First-principles data

The initial uptake of HfCl4 after the inhibitor butylphosphonic acid (100 Pa; a layer with a one-molecule gap in each cell wherever it stays, which leaves SiOCH with none) on adsorbate-free Cu(111) against model SiOCH (methylated a-SiO2, 2.8 Si-bound CH3 and 1.4 OH per square nanometre) (precursor at 10 Pa) was studied in transition-state theory on r²SCAN+rVV10 (no better than guessing on published processes) (remark: this method missed its lab check on sticking probabilities; first steps on ideal surfaces, not a film's selectivity; one patch of a glass that a learned potential made; the slab may have a lower form; this approach missed its lab check on selectivity; uptake on Cu(111) is rough), where its log10 of the uptake rate on Cu(111) over that on SiOCH (150 °C) equals -9.1, its log10 of the uptake rate on Cu(111) over that on SiOCH (250 °C) equals -7.5 and its log10 of the uptake rate on Cu(111) over that on SiOCH (350 °C) equals -6.3. the gas-phase reaction SiCl(OiPr)3 → Si(OiPr)3 + Cl was studied in a collision-limit estimate on ωB97M-V//PBE0-D3(BJ) (remark: not checked against measurements), where its log10 of an upper bound on the high-pressure rate constant in s⁻¹ (200 °C) equals -39.4, its log10 of an upper bound on the high-pressure rate constant in s⁻¹ (300 °C) equals -29.4 and its log10 of an upper bound on the high-pressure rate constant in s⁻¹ (400 °C) equals -22.4. A Si atom (bonded to H and 3 N) of intact adsorbed SiH(NMe2)3 on pristine RuAl(110) (coverage 1.00 per nm²) was studied in r²SCAN ΔSCF on r²SCAN+rVV10 geometries (remark: not checked against measurements; at best metastable, as a reacted form is lower), where its initial-state part of the Si 2p3/2 shift (relative to Si bonded to H and 3 N in gaseous SiH(NMe2)3, after adding the adsorbate-free surface's work function) equals 2.48 eV. The band of the rock of CH3 bonded to Si (mixed with the antisymmetric Si-C stretch of CH3 bonded to Si; the 3rd highest in wavenumber of 3 such; 3 modes per cell) at the reacting site after the step SiMe3Cl → SiMe3* + Cl* on adsorbate-free Si(100) with tilted dimers in a p(2×2) arrangement (1.2 nm² cell) was studied in r²SCAN+rVV10 (remark: the product may have lower forms), where its share of the named motion in the band equals 70 %. Ru(tmm)(CO)3 adsorbed on Ru(0001) precovered with 10.1 O per nm² (1.59 nm² cell, tmm: trimethylenemethane) was studied in rev-vdW-DF2, where its net Bader charge on the adsorbate equals -0.03 e, its work function change on adsorption equals -0.81 eV and its highest harmonic wavenumber of the adsorbate equals 3141 cm-1. Within ωB97X-D3(BJ), the gas-phase ligand exchange Ru(MeCp)2 + AlH3 → RuH(MeCp) + AlH2(MeCp) is found to have a reaction entropy at 298 K and 1 bar of 81.1 J/(mol K) and a zero-point contribution to the reaction enthalpy of -1.9 kJ/mol. the second intermediate in the aqueous cleavage of the Si-O bond of SiF2-O in the ring SiF2O(SiH2O)4 (a cluster model of SiO2) by H3PO4 (3 further explicit waters, etchant at 1 mol/L, associative path; at this point: adduct) was studied in ωB97M-V/SMD//B3LYP-D4, where its Si-O Wiberg bond order (bond to the leaving group) equals 0.39, its intrinsic atomic orbital charge on the central Si equals 1.99 e and its intrinsic atomic orbital charge on the leaving O equals -0.84 e. rutile TiO2 with 2 Al for Ti and 1 O vacancy in 8 formula units (lowest arrangement found, stress-free, space group Cm, the ideal rutile cell's axes a ≤ b, single domain at 0 K and fixed strain) was studied in LDA (remark: the same calculation in r2SCAN+rVV10 missed its lab check; a lower form of the rutile cell exists; undoped rutile TiO2 comes out much too soft), where its mean static permittivity equals 43.3, its static permittivity along a equals 31.3, its static permittivity along b equals 31.3 and its static permittivity along c equals 67.1. the electron-induced cleavage of a free Zr(CF3)Cl3 molecule into neutral ZrCl3, the CF3⁺ fragment ion and 2 outgoing electrons was studied in r²SCAN-D4//ωB97X-D3(BJ) (remark: not checked against measurements), where its thermochemical threshold energy at 0 K equals 11.78 eV. a shorted capacitor of polar (Pca21) Hf0.5Zr0.5O2 (111) between Ag(111) electrodes (6 cation planes thick, ordered alloy, fcc Ag strained to fit the film, abrupt single-domain model, polarization counted from cubic fluorite) was studied in TASK on r²SCAN+rVV10 geometries (remark: the same calculation in r2SCAN+rVV10 missed its lab check; the electrode is strained by up to 6.6%; an electrode reconstructed; includes any change in the interface's bonding), where its change in the electron barrier on polarization switching (pointing away from the electrode minus toward it) equals 0.77 eV. Within HSE06 on r²SCAN geometries, an O atom (bonded to 2 Ga and 1 Zn; 3.52 Å from the defect) at an O vacancy (charge +2; the missing O was bonded to 1 In, 1 Ga and 1 Zn; nearest metals In at 2.2 Å, Ga at 2.5 Å, Zn at 2.7 Å, Zn at 3.0 Å and Ga at 3.8 Å) in amorphous mixed oxide of indium, gallium and zinc in the atomic proportions 1:3:2 (remark: such values missed their lab check; a learned potential made the glass; includes a lasting rearrangement of the glass) is found to have a quadrupole coupling C_Q of ¹⁷O of 5.84 MHz. substitutional N at the O site in a-InGaZnO with In:Ga:Zn = 2:3:1 (at an O site originally bonded to Ga at 1.81 Å, Ga at 1.87 Å, In at 2.25 Å) was studied in HISS (remark: a learned potential made the glass; not checked against measurements, and a related check on crystals missed; one site in one model), where its transition level below conduction band (+1/-1) equals 1.59 eV and its transition level above valence band (+1/-1) equals 1.98 eV. atomic C on I-precovered Rh(111) (6.0 I/nm²) (1.01 nm² cell) was studied in rev-vdW-DF2, where its shortest bond from adsorbate C to surface Rh equals 1.84 Å. Within transition-state theory on r²SCAN+rVV10, the reaction N-H* + Mo(NtBu)2(NMe2)2 → N-Mo(NtBu)2(NMe2)* + HNMe2 (first ligand exchange) on β-Si3N4(0001) terminated with 6.0 NH2 and 6.0 NH groups per nm² (1.50 nm² cell) (remark: this method missed its lab check on barriers) is found to have a log10 of the rate constant of crossing the barrier in s⁻¹ (from the adsorbed state, 100 °C) of 2.3, a log10 of the rate constant of crossing the barrier in s⁻¹ (from the adsorbed state, 200 °C) of 4.4, a log10 of the rate constant of crossing the barrier in s⁻¹ (from the adsorbed state, 300 °C) of 5.8 and a log10 of the rate constant of crossing the barrier in s⁻¹ (from the adsorbed state, 400 °C) of 6.7. The reaction SiH3Cl → SiH3* + Cl* on dried a-SiO2 substrate with strained Si exposed at the surface and free OH at 1.4 groups/nm² (1.45 nm² cell) was studied in r²SCAN+rVV10 (remark: not checked against measurements; one patch of a glass that a learned potential made; the slab has a lower form), where its reaction energy (from the separated reactants to the adsorbed products) equals -3.02 eV. The Al-Ti pair (Al on Cu's site and Ti on Cu's site) in Cu in Fm-3m (108-site supercell, 3.55 Å apart, on lattice sites 3.57 Å apart, sharing 4 host neighbours) was studied in r²SCAN, where its change in the relaxation volume on pairing equals 0.0 Å³, its largest displacement of a host atom equals 0.05 Å, its Bader charge of Al equals 1.76 e, its shortest Al-Cu distance equals 2.54 Å, its displacement of Al off the lattice site equals 0.01 Å and its Bader charge of Ti equals 1.39 e.